calcium nitride bromide [R-3m], neutral Br self-interstitial (Br_i), biaxially strained by +2.25% in the (0001) plane (ordered-cell indices), supercell of 28 atoms, chemical potentials of the pure elements by LDA (remark: doubtful: it includes the strain energy of another functional's geometry) → formation energy 1.57 eV
LaYAl2O6 [R32], neutral Y-on-La antisite defect (Y_La), 40-atom cell, μ_i = μ_i(pure element) by PW91 (remark: doubtful: it includes the strain energy of another functional's geometry) → formation energy -0.01 eV
Pd6GeSi2 [P31m], neutral Pd vacancy defect (Vac_Pd) (11-fold site), 27-atom cell, μ_i = μ_i(pure element) by PBEsol → formation energy 1.58 eV
BiSc3Se2Te3S, neutral Sc vacancy (next to 3 Se and 3 Te) in a sheet, 20-atom cell, from the pure elements by PBE (remark: doubtful: the cell, or its vacuum, may be too small for this result) → formation energy 3.97 eV
Al4SnO8 [C2/m], neutral Al vacancy (4-fold site), 26-atom cell, from the pure elements by PBE+D3(BJ) (remark: doubtful: it includes the strain energy of another functional's geometry) → formation energy 12.10 eV
GeBi2Te4, neutral Te-on-Bi antisite defect (Te_Bi) in a sheet, 28-atom cell, μ_i = μ_i(pure element) by PBE → formation energy 1.32 eV
ordered Ge2.5Si0.5N4 [F-43m], neutral Ge vacancy defect (Vac_Ge) (4-fold site), 28-atom cell, μ_i = μ_i(pure element) by MACE-MPA-0 (machine-learned potential) → formation energy 6.04 eV
WSSe [P-6m2], neutral S vacancy defect (Vac_S) (site 2 of 2), 36-atom cell, μ_i = μ_i(pure element) by PET-OMat-S+D3(BJ) (machine-learned potential) → formation energy 3.85 eV
ordered Sc0.5In0.5N [P2/m], neutral Sc-on-In antisite defect (Sc_In) (site 1 of 2), 24-atom cell, μ_i = μ_i(pure element) by r2SCAN → formation energy -4.57 eV
GaAlP2 [R3m], neutral Ga vacancy, 28-atom cell, from the pure elements by LDA (remark: doubtful: it includes the strain energy of another functional's geometry) → formation energy 3.20 eV
Hf2ZrS3Se3, neutral S-on-Se antisite defect (S_Se) (next to 1 Hf and 2 Zr) in a sheet, 27-atom cell, μ_i = μ_i(pure element) by PET-OMat-S (machine-learned potential) → formation energy -0.33 eV
zinc-blende aluminum monophosphide [F-43m], neutral Al self-interstitial (Al_i), 32-atom cell, P-rich growth conditions by PBEsol → formation energy 4.72 eV
GaB6As [C2], neutral O interstitial, 32-atom cell, from the pure elements by r2SCAN → formation energy -1.34 eV
InGaAl2P4 [R3m], neutral P-on-Ga antisite defect (P_Ga), 32-atom cell, μ_i = μ_i(pure element) by revPBE+D3(BJ) (remark: doubtful: it includes the strain energy of another functional's geometry) → formation energy 2.46 eV
Al2AsSb [R3m], neutral Sb-on-Al antisite (next to 3 As and 1 Sb), 28-atom cell, from the pure elements by SevenNet-0+D3(BJ) (machine-learned potential) → formation energy 1.29 eV
ordered Ga0.5Al0.5N [P3m1], neutral Al vacancy defect (Vac_Al) (site 3 of 3), 48-atom cell, μ_i = μ_i(pure element) by MACE-MPA-0 (machine-learned potential) → formation energy 8.51 eV